Calculations on Cd2Cu2Sr3As4 in #164 with r²SCAN yield an electrons per atom (filled shells, As 4p) of 4.7 and a band centre from the valence band top (filled shells, As 4p) of -2.88 eV. With r²SCAN, we obtain for Ga3RuCo2 in #123 a mean Bader basin volume (Co) of 12.2 Å³, a mean Bader basin volume (Ru) of 15.8 Å³ and a mean Bader basin volume (Ga) of 11.3 Å³. With r²SCAN, we obtain for Au3Pd3Sc in #148 a reflectance (450 nm) of 54 %, a reflectance (550 nm) of 55 %, a reflectance (633 nm) of 57 % and a reflectance (650 nm) of 57 %. Calculations on Mn4TaHf3 in #123 with r²SCAN yield a bulk modulus of 130 GPa. Calculations on BiSe2 in #12 with r2SCAN+rVV10 shifted to the HSE06 gap yield a computed onset above band gap of 0.30 eV, an onset of direct absorption at 10 per μm of 1.55 eV, a direct absorption at 589 nm of 26 per μm and an efficiency of an ideal solar cell 0.5 μm thick by direct absorption of 21.3 %. Calculations on InPtLa in #189 with r²SCAN yield a quadrupole coupling size (In) of 26.9 MHz and a highest NQR line (In) of 4.45 MHz. With r²SCAN, we obtain for ZnCd2PbF8 in #10 a distance to the next valence band of 0.71 eV. Calculations on L10 MnPd in P4/mmm with r²SCAN yield a resistivity times mean free path along worst axis of 50.2 ×10⁻¹⁶ Ω m². With r²SCAN, we obtain for ordered V2Ge0.5Si0.5N in #187 a permittivity at 633 nm (ε1) of -5.7 and a permittivity at 633 nm (ε2) of 16. With r²SCAN, we obtain for Ce2Ru2Sn in Cmmm a volume of 22.0 Å³ per atom. Calculations on Bi2NiNb4 in #140 with r²SCAN yield a permittivity at 633 nm (ε1) of 6.8 and a permittivity at 633 nm (ε2) of 27. Calculations on V18Li2O39 in #12 with r2SCAN+U yield a states at the Fermi level per eV per atom of its element (V 3d) of 0.24 and a states at the Fermi level per eV per atom of its element (O 2p) of 0.033. With r2SCAN+rVV10, we obtain for C12H13NO in #4 an elastic constant (C11) of 19.7 GPa, an elastic constant (C12) of 7.4 GPa, an elastic constant (C13) of 10.2 GPa, an elastic constant (C22) of 16.4 GPa, an elastic constant (C23) of 11.6 GPa and an elastic constant (C33) of 19.5 GPa. Calculations on SnAlGa5 in #123 with r²SCAN yield an interband ε2 (0.5 eV) of 202, an interband ε2 (0.75 eV) of 157, an interband ε2 (1 eV) of 93, an interband ε2 (1.25 eV) of 79, an interband ε2 (1.5 eV) of 57 and an interband ε2 (2 eV) of 20. With r2SCAN+rVV10, we obtain for C17H19ClN2Ti in #2 a nearest neighbours (H–C) of 1.08 Å, a nearest neighbours (N–C) of 1.16 Å, a nearest neighbours (C–C) of 1.38 Å, a nearest neighbours (N–Ti) of 1.93 Å and a nearest neighbours (Ti–Cl) of 2.30 Å. Calculations on Pd9Mn2Nb in #123 with r²SCAN yield a volume of 15.0 Å³ per atom.